Calculated properties

## partially F-terminated AlN(0001) (three F to every four top Al atoms), surface Al atom (bonded to 3 N and F; 1.8 Å below the adsorbate-free surface's top heavy atom; Al-N 1.87 to 1.93 Å, Al-F 1.91 Å) beside intact adsorbed Hf(NMe2)4, coverage = 1.00/nm2
r2SCAN ΔSCF on r2SCAN+rVV10 geometries results
remark: its lab check passed, but had no case like this; the slab has an unscreened polarization field; partly dissociated, with a bond stretched by over 18%; the slab's own field lowers the top's lines by roughly 0.55 eV against the substrate's; its calibration, in a metal, may not carry over; a bond of the surface opens
E_B(Al 2p3/2) (adsorbate-free surface E_vac = 0, calibrated to one experimental line): 80.82 eV

## clean (0001)-oriented α-Al2O3 surface, surface Al atom (bonded to 5 O; 0.7 Å below the adsorbate-free surface's top heavy atom) beside reacted SiCl2 (split into Si (on O) and 2 × Cl (on Al)), coverage = 0.73/nm2
HSE06 ΔSCF on r2SCAN+rVV10 geometries results
remark: its lab check passed, but had no case like this; its calibration, in a metal, may not carry over; other products may be lower
E_B(Al 2p3/2) (adsorbate-free surface E_vac = 0, calibrated to one experimental line): 78.67 eV

## dried amorphous SiO2, with strained, exposed Si and 1.4 free OH per nm², Al atom (in C2H6Al; bonded to 2 C, and to 2 O of the surface) of the adsorbed product of the step O-H* + AlMe3 → O-AlMe2* + CH4, coverage 0.69 per nm²
r2SCAN ΔSCF on r2SCAN+rVV10 geometries results
remark: its lab check passed, but had no case like this; one small patch, and a learned potential made the glass; the surface is metastable, as it has a lower form; its calibration, in a metal, may not carry over; the product may have lower forms
E_B(Al 2p3/2) (adsorbate-free surface E_vac = 0, calibrated to one experimental line): 79.06 eV

## pristine aluminum (111) substrate, surface Al atom (bonded to 6 Al, and to C of the adsorbate; 0.6 Å above the adsorbate-free surface's top heavy atom) beside the adsorbed product of the step GaMe3 → GaMe2* + Me*, coverage = 0.91/nm2
r2SCAN ΔSCF on r2SCAN+rVV10 geometries results
remark: its lab check passed, but had no case like this; the product may have lower forms
Al 2p3/2 core-level binding energy relative to E_F (calibrated against one experimental peak): 72.56 eV
Al 2p3/2 binding energy shift relative to the substrate peak: -0.09 eV
Al 2p3/2 XPS shift due to initial-state effects, measured from the substrate's own peak: -0.18 eV
core-hole screening contribution to the Al 2p3/2 BE shift relative to the substrate signal: 0.09 eV